First-principles data

[r2SCAN+rVV10] freestanding (111)-oriented HfO₂ thin film 5 cation layers thick, cut from the ferroelectric orthorhombic Pca2_1 phase, polar axis [001], NH occupying surface O sites at a coverage of 4 per 45 Å² on each face (remark: not checked against measurements): effective coordination number in cation layer 1 (counted from the polarization's positive face) = 5.7, effective coordination number in cation layer 2 (counted from the polarization's positive face) = 6.7, effective coordination number in cation layer 3 (counted from the polarization's positive face) = 6.6, effective coordination number in cation layer 4 (counted from the polarization's positive face) = 6.6, effective coordination number in cation layer 5 (counted from the polarization's positive face) = 5.9
[r2SCAN+rVV10] freestanding (011)-oriented ZrO₂ thin film 8 cation layers thick, cut from the ferroelectric orthorhombic Pca2_1 phase, polar direction c, O → 2 F exchanges at a density of 1 per 38 Å² per surface, face signs follow the as-cut polarization (remark: not checked against measurements; the film left that phase as it relaxed, and what it became depends on the search): effective coordination number in cation layer 1 (counted from the polarization's positive face) = 5.6, effective coordination number in cation layer 2 (counted from the polarization's positive face) = 6.9, effective coordination number in cation layer 3 (counted from the polarization's positive face) = 6.2, effective coordination number in cation layer 4 (counted from the polarization's positive face) = 6.2, effective coordination number in cation layer 5 (counted from the polarization's positive face) = 6.1, effective coordination number in cation layer 6 (counted from the polarization's positive face) = 6.2
[r2SCAN+rVV10] freestanding (110)-oriented monoclinic Hf₀.₅Zr₀.₅O₂ (P21/c) thin film with a thickness of 10 cation layers, Hf and Zr alternating from plane to plane, clean and uncapped (remark: not checked against measurements): effective coordination number in cation layer 1 (counted from the face with the higher vacuum level) = 5.3, effective coordination number in cation layer 2 (counted from the face with the higher vacuum level) = 6.5, effective coordination number in cation layer 3 (counted from the face with the higher vacuum level) = 6.7, effective coordination number in cation layer 4 (counted from the face with the higher vacuum level) = 6.7, effective coordination number in cation layer 5 (counted from the face with the higher vacuum level) = 6.8, effective coordination number in cation layer 6 (counted from the face with the higher vacuum level) = 6.7